DFT results

## sodium ferrite [#92]
r2SCAN+U results
CBM effective mass: 11.00 m_e